Q: What does r²SCAN give for Zr2SbS [R3m]?
A: The N(EF) is 0.59 per eV per atom.

Task: estimate the r²SCAN result for NiRh₆Ir₅ intermetallic [Cmmm, no. 65].
Answer: N(EF) 1.02 per eV per atom

Task: estimate the r²SCAN+rVV10 result for BaHgPuTe3 [P21/m].
Answer: N(EF) 0.20 per eV per atom

Task: estimate the r²SCAN result for TiNb₆In₂ intermetallic [C2/m, no. 12].
Answer: N(EF) 0.78 per eV per atom

Q: What does r²SCAN give for Mg₃Zn₈Sn intermetallic [P3m1, no. 156]?
A: The N(EF) is 0.24 per eV per atom.

Task: estimate the r²SCAN+rVV10 result for CaBiAuSe₃ (calcium bismuth gold selenide) [P2₁/m, no. 11].
Answer: N(EF) 0.061 per eV per atom

Task: estimate the r²SCAN result for MgNiIrSn intermetallic [I-4m2, no. 119].
Answer: N(EF) 0.34 per eV per atom

Task: estimate the r²SCAN result for La₃Al₂Ge₂ (lanthanum aluminum germanide) [C2/m, no. 12].
Answer: N(EF) 0.51 per eV per atom